Q: What does r²SCAN give for a neutral Rh-on-Mo antisite in MgMoRh2 (space group P4/mmm) (32-atom cell)?
A: The mean density of states in a window of roughly ±0.4 eV centred on EF is 0.611 states/eV per atom.

Q: What does r²SCAN+D3(BJ) give for monoclinic Hg₂TeO₄ (space group P2/c)?
A: The density is 7.498 g cm⁻³, the mean NN distance is 1.961 Å, the a-axis length is 6.538 Å, the lattice parameter b is 4.941 Å, the lattice parameter c is 8.128 Å and the interaxial angle β in the conventional cell is 90.36 °.